Simulation summary

Crystal	Space group	System	Functional	Remark	Result
hexagonal ZrN (zirconium nitride)	P63/mmc, hexagonal	-	PBE	doubtful	⟨v_F⟩ 4.615 10⁵ m/s
rhombohedral MgGePBi	R3m, rhombohedral	-1.6% [1-100] uniaxial strain	PBE+SOC	-	⟨v_F⟩ 6.955 10⁵ m/s
cubic In3Ge (indium germanide)	Fm-3m, cubic	-	PBEsol	-	⟨v_F⟩ 12.07 10⁵ m/s
V2MoRu	Fm-3m	at 6 GPa	PBEsol	doubtful	⟨v_F⟩ 3.224 10⁵ m/s
hexagonal PtAu intermetallic	P-6m2, hexagonal	biaxial ε_∥ = +1.5%, (0001) plane	revPBE	-	⟨v_F⟩ 6.500 10⁵ m/s; mean in-plane stress (negative in compression) 4.254 GPa
Sn2CdIn	Fm-3m	-	PBE	doubtful	⟨v_F⟩ 8.835 10⁵ m/s
NbRu	P4/mmm	-	PBE	-	⟨v_F⟩ 4.671 10⁵ m/s
V3Zn	Pmm2	-	PBE	doubtful	⟨v_F⟩ 2.420 10⁵ m/s